DFT results

At the r2SCAN level, a Si–O defect pair ($\mathrm{Si_{Al}}$–$\mathrm{O_{i}}$) in alpha-alumina in R$\bar{3}$c (defect charge of -3) (remark: such values missed their lab check) shows an initial-state O 1s binding-energy shift from the perfect crystal (one atom 3.5 Å from the defect's centre, the higher in value of 2 sorts there) of -0.56 eV, an initial-state O 1s binding-energy shift from the perfect crystal (one atom 3.6 Å from the defect's centre) of -1.46 eV, an initial-state O 1s binding-energy shift from the perfect crystal (one atom 3.8 Å from the defect's centre) of -2.09 eV and an initial-state O 1s binding-energy shift from the perfect crystal (one atom 3.9 Å from the defect's centre) of -2.30 eV.
At the r2SCAN level, Ba on Hf's site next to Sn on Hf's site in monoclinic HfO2 in P21/c (charge -2) (remark: such values missed their lab check) shows an initial-state O 1s binding-energy shift from the perfect crystal (one atom 3.4 Å from the defect's centre, the 3rd highest in value of 3 sorts there) of -1.28 eV, an initial-state O 1s binding-energy shift from the perfect crystal (one atom 3.4 Å from the defect's centre, the 2nd highest in value of 3 sorts there) of -1.04 eV, an initial-state O 1s binding-energy shift from the perfect crystal (one atom 3.4 Å from the defect's centre, the highest in value of 3 sorts there) of -0.94 eV, an initial-state O 1s binding-energy shift from the perfect crystal (one atom 3.5 Å from the defect's centre) of 0.00 eV, an initial-state O 1s binding-energy shift from the perfect crystal (one atom 3.9 Å from the defect's centre) of 0.14 eV and an initial-state O 1s binding-energy shift from the perfect crystal (one atom 4.1 Å from the defect's centre) of -0.81 eV.
At the r2SCAN level, a La–Ta defect pair ($\mathrm{La_{Hf}}$–$\mathrm{Ta_{Hf}}$) in HZO in Pc (polar orthorhombic, layer-by-layer Hf/Zr ordering on (001), defect charge -2) (remark: such values missed their lab check; the ground state's spin is unsure) shows an initial-state O 1s binding-energy shift from the perfect crystal (one atom 1.3 Å from the defect's centre) of -0.04 eV, an initial-state O 1s binding-energy shift from the perfect crystal (one atom 1.9 Å from the defect's centre) of 0.51 eV, an initial-state O 1s binding-energy shift from the perfect crystal (one atom 2.4 Å from the defect's centre) of -0.16 eV, an initial-state O 1s binding-energy shift from the perfect crystal (one atom 2.8 Å from the defect's centre) of -0.46 eV, an initial-state O 1s binding-energy shift from the perfect crystal (one atom 2.9 Å from the defect's centre) of -0.43 eV and an initial-state O 1s binding-energy shift from the perfect crystal (one atom 3.0 Å from the defect's centre, the lower in value of 2 sorts there) of -0.45 eV.
At the r2SCAN level, a Ge–La defect pair ($\mathrm{Ge_{Zr}}$–$\mathrm{La_{Zr}}$) in m-zirconia (defect charge of -1) (remark: such values missed their lab check) shows an initial-state O 1s binding-energy shift from the perfect crystal (one atom 0.9 Å from the defect's centre) of -0.30 eV, an initial-state O 1s binding-energy shift from the perfect crystal (one atom 2.0 Å from the defect's centre) of 0.12 eV, an initial-state O 1s binding-energy shift from the perfect crystal (one atom 2.3 Å from the defect's centre) of 0.10 eV, an initial-state O 1s binding-energy shift from the perfect crystal (one atom 2.6 Å from the defect's centre) of -0.29 eV, an initial-state O 1s binding-energy shift from the perfect crystal (one atom 3.0 Å from the defect's centre) of -0.08 eV and an initial-state O 1s binding-energy shift from the perfect crystal (one atom 3.2 Å from the defect's centre, the lower in value of 2 sorts there) of -0.49 eV.
According to r2SCAN, a Sb–vacancy defect pair ($\mathrm{Sb_{Ge}}$–$\mathrm{Vac_{O}}$) in tetragonal germanium dioxide (defect charge of +1) (remark: such values missed their lab check) has an initial-state O 1s binding-energy shift from the perfect crystal (one atom 2.2 Å from the defect's centre) of 0.33 eV, an initial-state O 1s binding-energy shift from the perfect crystal (mean over 2 atoms 2.3 Å from the defect's centre) of 0.36 eV, an initial-state Ge 2p binding-energy shift from the perfect crystal (one atom 2.3 Å from the defect's centre) of 0.64 eV, an initial-state O 1s binding-energy shift from the perfect crystal (one atom 2.4 Å from the defect's centre) of 0.35 eV, an initial-state Ge 2p binding-energy shift from the perfect crystal (one atom 2.6 Å from the defect's centre) of 0.67 eV and an initial-state O 1s binding-energy shift from the perfect crystal (mean over 2 atoms 2.7 Å from the defect's centre) of 0.64 eV.
At the r2SCAN level, a vanadium substitutional on Si in orthorhombic disilicon dinitride oxide in Cmc2$_{1}$ (defect charge of +1) (remark: such values missed their lab check) shows an initial-state O 1s binding-energy shift from the perfect crystal (one atom 1.7 Å from the defect's centre) of 1.36 eV, an initial-state N 1s binding-energy shift from the perfect crystal (one atom 1.8 Å from the defect's centre, the lower in value of 2 sorts there) of 1.42 eV, an initial-state N 1s binding-energy shift from the perfect crystal (mean over 2 atoms 1.8 Å from the defect's centre, the higher in value of 2 sorts there) of 1.60 eV, an initial-state N 1s binding-energy shift from the perfect crystal (mean over 2 atoms 3.2 Å from the defect's centre) of 0.78 eV, an initial-state O 1s binding-energy shift from the perfect crystal (one atom 3.3 Å from the defect's centre) of 0.75 eV and an initial-state N 1s binding-energy shift from the perfect crystal (one atom 3.5 Å from the defect's centre) of 0.76 eV.
At the r2SCAN level, Al on Y's site next to interstitial O in cubic Y2O3 in Ia-3 (charge -2, on the Y site with 6 O at 2.25 to 2.33 Å) (remark: such values missed their lab check) shows an initial-state O 1s binding-energy shift from the perfect crystal (one atom 3.9 Å from the defect's centre) of -1.01 eV and an initial-state O 1s binding-energy shift from the perfect crystal (one atom 4.3 Å from the defect's centre) of -1.13 eV.